1. TiCr$_2$S$_6$ (space group C2/m, monoclinic), uniaxial strain ∥ [010]: -1.5%: rVV10 magnetic moment per atom 0.48 μB per atom
2. Ba$_3$SrFe$_2$Se$_9$ (space group P3m1, trigonal), at a pressure of 1.5 GPa: HSE12s (remark: not the ground state) magnetic moment per atom 0.01 μB per atom
3. CoRuNi$_2$ (space group Pmm2, orthorhombic), P4mm ordering: r²SCAN magnetic moment per atom 0.82 μB per atom
4. Mo$_2$Ir$_3$Co$_3$ (space group Pm, monoclinic): GGA-PBEsol magnetic moment per atom 0.13 μB per atom
5. Ta2WMoCo8 (space group P3m1): r²SCAN magnetic moment per atom 1.18 μB per atom
6. NaAc$_2$RuSe$_6$ (space group Fm$\bar{3}$m, cubic): HSE12s (remark: not the ground state) magnetic moment per atom 0.30 μB per atom
7. ZrMnGe (space group P$\bar{6}$2m, hexagonal), 120° spin configuration: LDA (remark: doubtful: it relaxed to a cell whose proportions differ from the given one's by over 8%) magnetic moment per atom 0.00 μB per atom
8. TiHf$_2$VO$_8$ (space group C222, orthorhombic), (100)-plane biaxial strain: +2%, cell clamped out of plane: HSE12 magnetic moment per atom 0.08 μB per atom
9. Ca$_2$MnSe$_3$ (space group Cmcm, orthorhombic), (001)-layered antiferromagnetic order: LDA magnetic moment per atom 0.00 μB per atom
10. TiIrCoCu (space group F$\bar{4}$3m, cubic): vdW-DF2 magnetic moment per atom 0.11 μB per atom
11. Co$_2$Pd$_3$Ni$_3$ (space group Pmmm, orthorhombic): vdW-DF-cx magnetic moment per atom 0.85 μB per atom
12. LaCo2GeSb (space group P4/nmm), on the lattice of LaAg2GeSb: GGA-PBEsol magnetic moment per atom 0.14 μB per atom